DFT results

Task: estimate the HSE06+D3(BJ) result for a sheet of TiF (R-3m) (1 layer) (remark: doubtful).
Answer: workfunction 3.8 eV